DFT results

Compound, Space group, Theory, Calculated band gap [eV]
AlInHfY, P4mm, HSE06, 0.0